First-principles data

At the r2SCAN+rVV10 level, the reaction O-H* + MoOF4 → O-MoOF3* + HF on hydroxylated m-ZrO<sub>2</sub>(-111) with 4.5 bridging OH/nm² (1.33 nm² cell) (remark: this method missed its lab check on barriers; a lower path may exist) shows a transition-state energy (relative to the separated reactants) of -2.27 eV. According to ωB97M-V//ωB97X-D3(BJ), gaseous InMe(OiPr) (name: isopropoxo(methyl)indium) has a change in the cation's energy on relaxing from the neutral's geometry of -1.03 eV and a change in the anion's energy on relaxing from the neutral's geometry of -0.41 eV. At the transition-state theory on PBEsol level, a single adsorbed cobalt atom on a pseudomorphic cobalt double layer supported on Cu(111) (remark: not checked against measurements; the added element's arrangement is assumed) shows a rate per path of hopping in the easiest direction (25 °C) of 5.2e+09 s⁻¹, a rate per path of hopping in the easiest direction (100 °C) of 1.9e+10 s⁻¹ and a rate per path of hopping in the easiest direction (250 °C) of 8e+10 s⁻¹. According to DFT (PBEsol), SiO<sub>2</sub> (P3<sub>1</sub>21) (α-quartz structure, in uniaxial strain normal to (10-10), lateral lattice held) (remark: past the peak, where the crystal may have given way) has a true tensile stress (at 37.5% tensile strain) of 46.1 GPa. At the HSE06 on r2SCAN geometries level, a Ga atom (bonded to 4 O at 1.82 to 1.88 Å) (the 3rd highest in coupling of 3 such) in amorphous InGaZnO4 of low density (4.75 g/cm³) (defect-free, quenched sample 2) (remark: such values missed their lab check; a learned potential made the glass) shows a quadrupole coupling C_Q of ⁷¹Ga of -9.3 MHz. At the RPBE//rev-vdW-DF2 level, Rh(111) with adsorbed CF<sub>3</sub>CO (remark: the same calculation in rev-vdW-DF2 missed its lab check) shows a formation energy (against H2O(g), CH4(g), HF(g) and H2(g)) of 5.10 eV. According to HSE06-D3(BJ)//r2SCAN+rVV10, the reaction O-H* + Mo(PhEt)2 → O-Mo(PhEt)(PhEt·H)* (Mo(PhEt)2 = bis(ethylbenzene)molybdenum) at a full inhibitor layer of aniline (bound by aniline + OH* → C6H6N* + H2O; 4.5 per nm²), less one molecule per cell, on a-Al<sub>2</sub>O<sub>3</sub> slab with 7.2 surface OH per nm² (1.11 nm² cell) (remark: not checked against measurements; from a constrained structure, not a true saddle; one patch of a glass that a learned potential made; the slab has a lower form) has a transition-state energy (relative to the separated reactants) of 6.20 eV, an activation barrier (from the adsorbed state) of 7.17 eV and a shift of the transition-state energy by the inhibitor (inhibited less uninhibited surface, each at its best site) of 5.84 eV. According to B2GP-PLYP-D3(BJ)//ωB97X-D3(BJ), the gas-phase dissociation InH2(NEtMe) → InH(NEtMe) + H (remark: not checked against measurements) has a bond dissociation energy at 0 K of 2.94 eV. According to ωB97M-V/SMD//B3LYP-D4, the first transition state in the aqueous cleavage of the Si-C bond of Si(CH2SiH3)2F-CH2SiH3 (a cluster model of SiC or SiCO) by HF (3 further explicit waters, etchant at 1 mol/L, associative path; at this point: Si-F forms and 2 H transfers) has a Si-C Wiberg bond order (bond to the leaving group) of 0.80, an intrinsic atomic orbital charge on the central Si of 1.59 e, an intrinsic atomic orbital charge on the leaving C of -1.07 e and a Si-F Wiberg bond order (forming bond) of 0.27. According to optB88-vdW//rev-vdW-DF2, HCOOH on CH<sub>2</sub>CHCH<sub>2</sub>-precovered Mo(110) (2.7 CH<sub>2</sub>CHCH<sub>2</sub>/nm²) (1.12 nm² cell) (remark: the same calculation in rev-vdW-DF2 missed its lab check on clean surfaces) has an adsorption energy (negative if bound) of -1.42 eV and a change in adsorption energy from the clean surface (positive if weaker) of 0.31 eV. According to RPBE at r2SCAN's lattice, a nearest-neighbor B<sub>Si</sub>–Sb<sub>Si</sub> pair in Si (charge 0, C3v symmetry, local vibrational mode: the highest of 2, 2-fold degenerate) has a harmonic wavenumber (64-site cell, one k-point) of 643 cm-1. According to r2SCAN-D4//ωB97X-D3(BJ), the gas-phase dissociative ionization e⁻ + ZnCl(OtBu) → Zn(OtBu)⁺ + Cl + 2 e⁻ (remark: not checked against measurements) has a thermochemical threshold energy at 0 K of 12.48 eV.